DFT results

We ran ωB97M-V/SMD//B3LYP-D4 on the cleavage of the Ti–O bond by aqueous OH⁻ in the TiF3-OTi(OH)3 cluster model of TiO2 (3 additional explicit water molecules, 1 M etchant, hydrolysis) (remark: this method missed its lab check; includes the metal's uptake of water; the metal may hold too few waters; forms with a further bridge, which can be much lower, were left out) and found that its electronic energy of the reactant complex relative to the separated reactants is -179.0 kJ/mol, its electronic energy of the transition state relative to the separated reactants (Ti-O breaks) is -122.9 kJ/mol and its electronic energy of the product complex relative to the separated reactants is -158.1 kJ/mol.
When aqueous-phase Si–N bond cleavage by H2O, aided by ethylenediamine, in the SiN_x model cluster Si(OH)3-N(SiH3)2 (3 added explicit waters, c(etchant) = 1 mol/L, along the associative path) is calculated with ωB97M-V/SMD//B3LYP-D4 (remark: this method missed its lab check), the electronic energy of the reactant complex relative to the separated reactants is -68.9 kJ/mol, the electronic energy of the first transition state relative to the separated reactants (Si-O forms and H transfer) is -19.5 kJ/mol, the electronic energy of the first intermediate relative to the separated reactants (adduct) is -52.4 kJ/mol, the electronic energy of the second transition state relative to the separated reactants (H transfer) is -7.4 kJ/mol, the electronic energy of the second intermediate relative to the separated reactants (adduct) is -27.4 kJ/mol and the electronic energy of the third transition state relative to the separated reactants (Si-N breaks and H transfer) is -15.2 kJ/mol.
We ran ωB97M-V/SMD//B3LYP-D4 on the aqueous cleavage of the Si-O bond of Si(OH)-O at a corner of the prism Si6O9, on the edge between its two triangles, whose other corners bear H (a cluster model of SiO2) by water (helped by H3PO4) (3 added explicit waters, c(etchant) = 1 mol/L, along the associative path) (remark: this method missed its lab check) and found that its electronic energy of the reactant complex relative to the separated reactants is -45.8 kJ/mol, its electronic energy of the first transition state relative to the separated reactants (Si-O forms) is -15.1 kJ/mol, its electronic energy of the first intermediate relative to the separated reactants (adduct) is -25.1 kJ/mol, its electronic energy of the second transition state relative to the separated reactants (2 H transfers) is 10.7 kJ/mol, its electronic energy of the second intermediate relative to the separated reactants (adduct) is 7.6 kJ/mol and its electronic energy of the third transition state relative to the separated reactants (Si-O breaks and 3 H transfers) is 41.0 kJ/mol.
When the aqueous oxidation of the Ge-Si bond of Ge(OSiH3)3-SiH3 (a cluster model of SiGe under its native oxide) by peracetic acid (3 further explicit waters, etchant at 1 mol/L, multistep oxidation) is calculated with ωB97M-V/SMD//B3LYP-D4 (remark: this method missed its lab check), the electronic energy of the reactant complex relative to the separated reactants is -45.6 kJ/mol, the electronic energy of the first intermediate relative to the separated reactants (with the bond whole) is -41.7 kJ/mol, the electronic energy of the second transition state relative to the separated reactants (Ge-Si breaks and H transfer) is -33.0 kJ/mol, the electronic energy of the second intermediate relative to the separated reactants (with the bond broken and nothing in its place) is -72.6 kJ/mol, the electronic energy of the third transition state relative to the separated reactants (2 Ge-O bonds form and O-O breaks) is -12.2 kJ/mol and the electronic energy of the product complex relative to the separated reactants is -493.1 kJ/mol.
We ran ωB97M-V/SMD//B3LYP-D4 on In–Sb bond cleavage in In(OH)2(H2O)-SbH2 (a cluster model of InSb) by HBr in aqueous solution (3 additional explicit water molecules, 1 M preassociated etchant, direct pathway without adduct formation) (remark: this method missed its lab check; includes the metal's uptake of water; the metal may hold too few waters) and found that its electronic energy of the reactant complex relative to the separated reactants is -128.3 kJ/mol, its electronic energy of the first transition state relative to the separated reactants (H transfer) is 25.7 kJ/mol, its electronic energy of the intermediate relative to the separated reactants (with the bond whole and no new group other than water on the metal) is -29.3 kJ/mol, its electronic energy of the second transition state relative to the separated reactants (In-Br forms and In-Sb breaks) is -8.7 kJ/mol and its electronic energy of the product complex relative to the separated reactants is -52.1 kJ/mol.
When the aqueous cleavage of the Si-O bond of Si(C3H7)(OH)2-OSiH3 (a cluster model of a low-k film or a silane's monolayer) by HF2⁻ (3 added explicit waters, c(etchant) = 1 mol/L, along the associative path) is calculated with ωB97M-V/SMD//B3LYP-D4 (remark: this method missed its lab check), the electronic energy of the reactant complex relative to the separated reactants is -52.6 kJ/mol, the electronic energy of the first transition state relative to the separated reactants (Si-F forms) is -15.3 kJ/mol, the electronic energy of the intermediate relative to the separated reactants (adduct) is -22.9 kJ/mol, the electronic energy of the second transition state relative to the separated reactants (Si-O breaks and H transfer) is -16.8 kJ/mol and the electronic energy of the product complex relative to the separated reactants is -53.8 kJ/mol.
We ran ωB97M-V/SMD//B3LYP-D4 on the aqueous cleavage of the Si-O bond of Si(OH)-O at a corner of the prism Si6O9, on the edge between its two triangles, whose other corners bear H (a cluster model of SiO2) by water (3 further explicit waters, in pure water, associative path) (remark: this method missed its lab check) and found that its electronic energy of the reactant complex relative to the separated reactants is -41.1 kJ/mol, its electronic energy of the first transition state relative to the separated reactants (Si-O forms) is -9.2 kJ/mol, its electronic energy of the first intermediate relative to the separated reactants (adduct) is -19.2 kJ/mol, its electronic energy of the second transition state relative to the separated reactants (2 H transfers) is 19.4 kJ/mol, its electronic energy of the second intermediate relative to the separated reactants (adduct) is 14.7 kJ/mol and its electronic energy of the third transition state relative to the separated reactants (Si-O breaks and 2 H transfers) is 47.4 kJ/mol.
We ran ωB97M-V/SMD//B3LYP-D4 on Si-Ge bond breaking by F⁻(aq) in SiGe modeled as a SiHF2-GeH3 cluster (3 added explicit waters, c(etchant) = 1 mol/L, along the associative path) (remark: this method missed its lab check) and found that its electronic energy of the reactant complex relative to the separated reactants is -23.5 kJ/mol, its electronic energy of the first intermediate relative to the separated reactants (adduct) is -82.3 kJ/mol, its electronic energy of the second transition state relative to the separated reactants (Si-O forms) is -57.5 kJ/mol, its electronic energy of the second intermediate relative to the separated reactants (adduct) is -59.9 kJ/mol, its electronic energy of the third transition state relative to the separated reactants (Si-Ge breaks) is -43.7 kJ/mol and its electronic energy of the third intermediate relative to the separated reactants (with the bond broken and a new group on the center) is -55.0 kJ/mol.
When the aqueous cleavage of the Si-O bond of Si(OH)3-OSiH3 (a cluster model of SiO2) by HF (3 further explicit waters, etchant at 1 mol/L, associative path) is calculated with ωB97M-V/SMD//B3LYP-D4 (remark: this method missed its lab check), the electronic energy of the reactant complex relative to the separated reactants is -35.7 kJ/mol, the electronic energy of the first transition state relative to the separated reactants (Si-F forms and 2 H transfers) is -8.3 kJ/mol, the electronic energy of the first intermediate relative to the separated reactants (adduct) is -34.2 kJ/mol, the electronic energy of the second transition state relative to the separated reactants (H transfer) is -23.9 kJ/mol, the electronic energy of the second intermediate relative to the separated reactants (adduct) is -29.1 kJ/mol and the electronic energy of the third transition state relative to the separated reactants (Si-O breaks) is -24.5 kJ/mol.
We ran ωB97M-V/SMD//B3LYP-D4 on the aqueous cleavage of the In-O bond of In(OH)F(H2O)-OIn(OH)2(H2O) (a cluster model of In2O3) by H3PO4 (3 further explicit waters, etchant at 1 mol/L, a path on which the metal first binds the new group) (remark: this method missed its lab check; includes the metal's uptake of water; the metal may hold too few waters; forms with a further bridge, which can be much lower, were left out) and found that its electronic energy of the reactant complex relative to the separated reactants is -169.4 kJ/mol, its electronic energy of the first transition state relative to the separated reactants (In-O forms) is -163.2 kJ/mol, its electronic energy of the intermediate relative to the separated reactants (with the bond whole and a new group other than water on the metal) is -214.5 kJ/mol, its electronic energy of the second transition state relative to the separated reactants (In-O breaks) is -167.3 kJ/mol and its electronic energy of the product complex relative to the separated reactants is -168.1 kJ/mol.
We ran ωB97M-V/SMD//B3LYP-D4 on the rupture of the Si–F bond in SiH3-F by hydrolysis in aqueous medium with HF as promoter (3 added explicit waters, c(etchant) = 1 mol/L, along the associative path) (remark: this method missed its lab check) and found that its electronic energy of the reactant complex relative to the separated reactants is -23.7 kJ/mol, its electronic energy of the intermediate relative to the separated reactants (adduct) is -25.2 kJ/mol, its electronic energy of the second transition state relative to the separated reactants (Si-F breaks and 5 H transfers) is 17.7 kJ/mol and its electronic energy of the product complex relative to the separated reactants is -1.4 kJ/mol.
When the aqueous cleavage of the Si-O bond of Si(OH)2F-OSi(OH)3 (a cluster model of SiO2) by two HF (3 further explicit waters, etchant at 1 mol/L, its parts already together, associative path) is calculated with ωB97M-V/SMD//B3LYP-D4 (remark: this method missed its lab check), the electronic energy of the reactant complex relative to the separated reactants is -57.7 kJ/mol, the electronic energy of the first transition state relative to the separated reactants (Si-F forms and H transfer) is -32.9 kJ/mol, the electronic energy of the first intermediate relative to the separated reactants (adduct) is -57.1 kJ/mol, the electronic energy of the second transition state relative to the separated reactants (H transfer) is -39.4 kJ/mol, the electronic energy of the second intermediate relative to the separated reactants (adduct) is -42.5 kJ/mol and the electronic energy of the third transition state relative to the separated reactants (Si-O breaks) is -39.8 kJ/mol.
When F⁻-promoted hydrolytic cleavage of the Si–N bond of Si(OH)3-NH2 (a cluster representing silicon nitride) in water (3 added explicit waters, c(etchant) = 1 mol/L, along the associative path) is calculated with ωB97M-V/SMD//B3LYP-D4 (remark: this method missed its lab check), the electronic energy of the reactant complex relative to the separated reactants is -59.3 kJ/mol, the electronic energy of the first transition state relative to the separated reactants (Si-O forms) is -13.3 kJ/mol, the electronic energy of the intermediate relative to the separated reactants (adduct) is -17.0 kJ/mol, the electronic energy of the second transition state relative to the separated reactants (Si-N breaks and H transfer) is 0.5 kJ/mol and the electronic energy of the product complex relative to the separated reactants is -107.0 kJ/mol.
When the cleavage of the Si–N bond by aqueous HF2⁻ in the Si(OH)3-N(CH3)2 cluster model of SiCN (3 added explicit waters, c(etchant) = 1 mol/L, along the associative path) is calculated with ωB97M-V/SMD//B3LYP-D4 (remark: this method missed its lab check), the electronic energy of the reactant complex relative to the separated reactants is -83.4 kJ/mol, the electronic energy of the first transition state relative to the separated reactants (Si-F forms) is -67.4 kJ/mol, the electronic energy of the intermediate relative to the separated reactants (adduct) is -127.6 kJ/mol, the electronic energy of the second transition state relative to the separated reactants (Si-N breaks and H transfer) is -107.7 kJ/mol and the electronic energy of the product complex relative to the separated reactants is -141.7 kJ/mol.
We ran ωB97M-V/SMD//B3LYP-D4 on the aqueous cleavage of the Si-O bond of SiH2(SiH3)-OH (a cluster model of silicon) by HF2⁻ (3 added explicit waters, c(etchant) = 1 mol/L, along the associative path) (remark: this method missed its lab check) and found that its electronic energy of the reactant complex relative to the separated reactants is -33.9 kJ/mol, its electronic energy of the first transition state relative to the separated reactants (Si-F forms) is -9.0 kJ/mol, its electronic energy of the intermediate relative to the separated reactants (adduct) is -29.6 kJ/mol, its electronic energy of the second transition state relative to the separated reactants (Si-O breaks and 2 H transfers) is -9.5 kJ/mol and its electronic energy of the product complex relative to the separated reactants is -70.1 kJ/mol.
We ran ωB97M-V/SMD//B3LYP-D4 on aqueous Si-N bond scission in Si(NH2)3-N(SiH3)2 (a cluster representing silicon nitride) by H3PO4 in the presence of H3O⁺ (3 additional explicit water molecules, 1 M preassociated etchant, associative pathway) (remark: this method missed its lab check) and found that its electronic energy of the reactant complex relative to the separated reactants is -97.0 kJ/mol, its electronic energy of the first transition state relative to the separated reactants (Si-O forms) is -92.2 kJ/mol, its electronic energy of the first intermediate relative to the separated reactants (adduct) is -175.4 kJ/mol, its electronic energy of the second transition state relative to the separated reactants (H transfer) is -153.3 kJ/mol, its electronic energy of the second intermediate relative to the separated reactants (adduct) is -162.9 kJ/mol and its electronic energy of the third transition state relative to the separated reactants (Si-O forms) is -160.5 kJ/mol.
When the aqueous cleavage of the As-O bond of As(OH)2-OAs(OH)2 (a cluster model of the native oxide of a III-V compound of As) by F⁻ (3 added explicit waters, c(etchant) = 1 mol/L, along the associative path) is calculated with ωB97M-V/SMD//B3LYP-D4 (remark: this method missed its lab check), the electronic energy of the reactant complex relative to the separated reactants is -62.0 kJ/mol, the electronic energy of the intermediate relative to the separated reactants (adduct) is -15.8 kJ/mol, the electronic energy of the second transition state relative to the separated reactants (As-O breaks) is -1.7 kJ/mol and the electronic energy of the product complex relative to the separated reactants is -36.6 kJ/mol.
We ran ωB97M-V/SMD//B3LYP-D4 on the aqueous cleavage of the Si-Si bond of SiH2(OH)-SiH2BH3⁻ (a cluster model of boron-doped silicon) by HF (3 added explicit waters, c(etchant) = 1 mol/L, along the associative path) (remark: this method missed its lab check) and found that its electronic energy of the reactant complex relative to the separated reactants is -35.2 kJ/mol, its electronic energy of the first transition state relative to the separated reactants (Si-F forms and 2 H transfers) is 11.6 kJ/mol, its electronic energy of the intermediate relative to the separated reactants (adduct) is 3.5 kJ/mol, its electronic energy of the second transition state relative to the separated reactants (Si-Si breaks and H transfer) is 82.6 kJ/mol and its electronic energy of the product complex relative to the separated reactants is -151.7 kJ/mol.
We ran ωB97M-V/SMD//B3LYP-D4 on Si–N bond cleavage by aqueous OH⁻ in the silicon nitride cluster model Si(NH2)(OH)2-N(SiH3)2 (3 added explicit waters, c(etchant) = 1 mol/L, along the associative path) (remark: this method missed its lab check) and found that its electronic energy of the reactant complex relative to the separated reactants is -87.5 kJ/mol, its electronic energy of the first transition state relative to the separated reactants (Si-O forms and H transfer) is -31.3 kJ/mol, its electronic energy of the first intermediate relative to the separated reactants (adduct) is -74.3 kJ/mol, its electronic energy of the second transition state relative to the separated reactants (H transfer) is -43.4 kJ/mol, its electronic energy of the second intermediate relative to the separated reactants (adduct) is -67.2 kJ/mol and its electronic energy of the third transition state relative to the separated reactants (H transfer) is -58.7 kJ/mol.
When the aqueous cleavage of the Si-Si bond of Si(OSiH3)(SiH3)(OH)-SiH3 (a cluster model of silicon with oxygen) by OH⁻ (3 added explicit waters, c(etchant) = 1 mol/L, along the associative path) is calculated with ωB97M-V/SMD//B3LYP-D4 (remark: this method missed its lab check), the electronic energy of the reactant complex relative to the separated reactants is -85.8 kJ/mol, the electronic energy of the first transition state relative to the separated reactants (Si-O forms and H transfer) is -36.1 kJ/mol, the electronic energy of the first intermediate relative to the separated reactants (adduct) is -77.2 kJ/mol, the electronic energy of the second transition state relative to the separated reactants (Si-Si breaks) is -70.4 kJ/mol, the electronic energy of the second intermediate relative to the separated reactants (with the bond broken and a new group on the center) is -90.9 kJ/mol and the electronic energy of the third transition state relative to the separated reactants (H transfer) is -78.5 kJ/mol.
When F⁻-induced Si–N bond scission in Si(NH2)2(OH)-N(SiH3)2 (a cluster representing silicon nitride) in water (3 added explicit waters, c(etchant) = 1 mol/L, along the associative path) is calculated with ωB97M-V/SMD//B3LYP-D4 (remark: this method missed its lab check), the electronic energy of the reactant complex relative to the separated reactants is -52.7 kJ/mol, the electronic energy of the first transition state relative to the separated reactants (Si-F forms) is -26.7 kJ/mol, the electronic energy of the intermediate relative to the separated reactants (adduct) is -53.8 kJ/mol, the electronic energy of the second transition state relative to the separated reactants (Si-N breaks) is 10.4 kJ/mol and the electronic energy of the product complex relative to the separated reactants is -56.0 kJ/mol.
We ran ωB97M-V/SMD//B3LYP-D4 on the aqueous oxidation of the Si-Si bond of Si(OH)3-SiH3 (a cluster model of silicon) by ClO⁻ (3 further explicit waters, etchant at 1 mol/L, one-step oxidation) (remark: this method missed its lab check) and found that its electronic energy of the reactant complex relative to the separated reactants is -58.7 kJ/mol, its electronic energy of the transition state relative to the separated reactants (2 Si-O bonds form, Si-Si breaks and O-Cl breaks) is -36.6 kJ/mol and its electronic energy of the product complex relative to the separated reactants is -605.3 kJ/mol.
When the aqueous oxidation of the Si-Si bond of Si(OH)-Si across the dimer of a nine-atom cage cut from Si(100) and capped with H (a cluster model of silicon) by peracetic acid (multistep oxidation in 1 M etchant with 3 extra explicit solvent waters) is calculated with ωB97M-V/SMD//B3LYP-D4 (remark: this method missed its lab check), the electronic energy of the reactant complex relative to the separated reactants is -48.5 kJ/mol, the electronic energy of the first transition state relative to the separated reactants (Si-O forms and H transfer) is 10.4 kJ/mol, the electronic energy of the intermediate relative to the separated reactants (adduct) is 4.4 kJ/mol, the electronic energy of the second transition state relative to the separated reactants (Si-O forms, Si-Si breaks and O-O breaks) is 13.5 kJ/mol and the electronic energy of the product complex relative to the separated reactants is -562.1 kJ/mol.
When Si-N bond breaking by F⁻(aq) in SiCN modeled as a Si(NH2)3-NHSi(CH3)3 cluster (3 added explicit waters, c(etchant) = 1 mol/L, along the associative path) is calculated with ωB97M-V/SMD//B3LYP-D4 (remark: this method missed its lab check), the electronic energy of the reactant complex relative to the separated reactants is -44.8 kJ/mol, the electronic energy of the first transition state relative to the separated reactants (Si-F forms) is -5.5 kJ/mol, the electronic energy of the first intermediate relative to the separated reactants (adduct) is -27.2 kJ/mol, the electronic energy of the second transition state relative to the separated reactants (H transfer) is 1.5 kJ/mol, the electronic energy of the second intermediate relative to the separated reactants (adduct) is -10.5 kJ/mol and the electronic energy of the third transition state relative to the separated reactants (Si-N breaks) is 6.2 kJ/mol.
We ran ωB97M-V/SMD//B3LYP-D4 on the acidic hydrolysis of Si(OH)3-OH at the Si-O bond by H3O⁺ in aqueous solution (3 added explicit waters, c(etchant) = 1 mol/L, along the associative path) (remark: this method missed its lab check; probably too high, as the hydronium must stay beside the bond) and found that its electronic energy of the reactant complex relative to the separated reactants is -38.4 kJ/mol, its electronic energy of the first transition state relative to the separated reactants (Si-O forms and H transfer) is 3.9 kJ/mol, its electronic energy of the intermediate relative to the separated reactants (adduct) is -4.3 kJ/mol, its electronic energy of the second transition state relative to the separated reactants (Si-O breaks and H transfer) is 3.4 kJ/mol and its electronic energy of the product complex relative to the separated reactants is -39.0 kJ/mol.
We ran ωB97M-V/SMD//B3LYP-D4 on the aqueous cleavage of the Si-O bond of Si(NH2)3-OSiH3 (a cluster model of silicon oxynitride) by HF (3 further explicit waters, etchant at 1 mol/L, associative path) (remark: this method missed its lab check) and found that its electronic energy of the reactant complex relative to the separated reactants is -52.9 kJ/mol, its electronic energy of the first transition state relative to the separated reactants (Si-O forms and H transfer) is -44.4 kJ/mol, its electronic energy of the first intermediate relative to the separated reactants (adduct) is -72.6 kJ/mol, its electronic energy of the second transition state relative to the separated reactants (2 H transfers) is -66.9 kJ/mol, its electronic energy of the second intermediate relative to the separated reactants (adduct) is -134.7 kJ/mol and its electronic energy of the third transition state relative to the separated reactants (Si-F forms) is -89.8 kJ/mol.
When the aqueous cleavage of the Si-H bond of Si(AsH2)(SiH3)(OH)-H (a cluster model of silicon with arsenic) by F⁻ (3 added explicit waters, c(etchant) = 1 mol/L, along the associative path) is calculated with ωB97M-V/SMD//B3LYP-D4 (remark: this method missed its lab check), the electronic energy of the reactant complex relative to the separated reactants is -47.2 kJ/mol, the electronic energy of the first transition state relative to the separated reactants (Si-F forms) is -33.1 kJ/mol, the electronic energy of the first intermediate relative to the separated reactants (adduct) is -51.6 kJ/mol, the electronic energy of the second transition state relative to the separated reactants (Si-H breaks) is 23.6 kJ/mol, the electronic energy of the second intermediate relative to the separated reactants (with the bond broken and a new group on the center) is 22.7 kJ/mol and the electronic energy of the third transition state relative to the separated reactants (H transfer) is 28.5 kJ/mol.
We ran ωB97M-V/SMD//B3LYP-D4 on Si–N bond cleavage in Si(OH)3-NH2 (a silicon nitride cluster model) by HF2⁻ with NH4⁺ in aqueous solution (3 additional explicit water molecules, 1 M preassociated etchant, associative pathway) (remark: this method missed its lab check) and found that its electronic energy of the reactant complex relative to the separated reactants is -69.4 kJ/mol, its electronic energy of the first transition state relative to the separated reactants (Si-F forms) is -53.5 kJ/mol, its electronic energy of the intermediate relative to the separated reactants (adduct) is -118.1 kJ/mol, its electronic energy of the second transition state relative to the separated reactants (Si-N breaks) is -83.4 kJ/mol and its electronic energy of the product complex relative to the separated reactants is -111.2 kJ/mol.
We ran ωB97M-V/SMD//B3LYP-D4 on the Si(OSiH3)3-CH3 + H2O reaction (aqueous, NH3-assisted, Si-C cleavage, low-k OSG cluster model) (3 added explicit waters, c(etchant) = 1 mol/L, along the associative path) (remark: this method missed its lab check) and found that its electronic energy of the reactant complex relative to the separated reactants is -35.4 kJ/mol, its electronic energy of the first transition state relative to the separated reactants (Si-O forms and H transfer) is 5.6 kJ/mol, its electronic energy of the intermediate relative to the separated reactants (adduct) is -22.8 kJ/mol, its electronic energy of the second transition state relative to the separated reactants (Si-C breaks and H transfer) is 101.3 kJ/mol and its electronic energy of the product complex relative to the separated reactants is -129.4 kJ/mol.
When the Ge-H cleavage reaction between the HF2⁻ anion and SiGe in aqueous media (cluster model: Ge(SiH3)2F-H) (microsolvated by 3 additional H2O, c(etchant) = 1 mol/L, direct path without an adduct) is calculated with ωB97M-V/SMD//B3LYP-D4 (remark: this method missed its lab check), the electronic energy of the reactant complex relative to the separated reactants is -41.4 kJ/mol, the electronic energy of the transition state relative to the separated reactants (2 Ge-F bonds form, Ge-H breaks and H transfer) is 66.0 kJ/mol and the electronic energy of the product complex relative to the separated reactants is -51.7 kJ/mol.
We ran ωB97M-V/SMD//B3LYP-D4 on Ta-N scission by HCl at an oxidized Ta nitride surface (aqueous, cluster model TaO(OH)2-NHTaO(OH)2) (3 further explicit waters, etchant at 1 mol/L, its parts already together) (remark: this method missed its lab check; includes the metal's uptake of water; the metal may hold too few waters; forms with a further bridge, which can be much lower, were left out) and found that its electronic energy of the reactant complex relative to the separated reactants is -201.4 kJ/mol and its electronic energy of the product complex relative to the separated reactants is -252.9 kJ/mol.
We ran ωB97M-V/SMD//B3LYP-D4 on the aqueous cleavage of the Si-Cl bond of Si(SiH3)3-Cl (a cluster model of silicon after a halogen's etch) by H3PO4 (3 further explicit waters, etchant at 1 mol/L, associative path) (remark: this method missed its lab check) and found that its electronic energy of the reactant complex relative to the separated reactants is -38.7 kJ/mol, its electronic energy of the first transition state relative to the separated reactants (Si-O forms) is -39.1 kJ/mol, its electronic energy of the intermediate relative to the separated reactants (adduct) is -47.4 kJ/mol and its electronic energy of the product complex relative to the separated reactants is -42.3 kJ/mol.